DFT results

According to HISS, Ti2Sn3S10 (P-3m1, trigonal) (on the lattice of Hf2Sn3S10) has a calculated band gap of 1.72 eV. According to optB88-vdW, K2CaSn2S4 (C2/m, monoclinic) has a calculated band gap of 1.14 eV. According to PET-OMat-S (machine-learned potential), Cr2InB (P6_3/mmc, hexagonal) has a softest optical mode frequency at q = 0 (negative if unstable) of 64.62 cm-1. At the r2SCAN+rVV10 level, ordered In0.6Ga0.4P0.8As0.2 (Imm2, orthorhombic) (-0.5% biaxial strain in the (001) plane) shows a volume per atom of 23.6 Å³ per atom.